Calculated properties

When an isolated Co adatom on Ru(0001) with 25% Ta in the top layer is calculated with r²SCAN+rVV10 (remark: the added element's arrangement is assumed), the nearest-neighbor Ru distance at the lowest-energy site is 2.42 Å, the vertical distance above the outermost atom of the clean surface, at the minimum-energy site is 1.72 Å, the q_Bader at the most stable adsorption site is 0.19 e and the abs(ms) of the adatom from Hirshfeld partitioning, lowest-energy adsorption site is 2.31 μB.